DFT results

Task: estimate the GGA-PBEsol result for Mn$_3$PtNi$_2$Sb$_3$ (space group P3m1, #156).
Answer: formation energy per atom -0.2 eV atom⁻¹

Q: What does PET-OMat-S (machine-learned potential) give for HfSiC$_2$ (space group R3m, #160)?
A: The formation energy per atom is 0.0 eV atom⁻¹.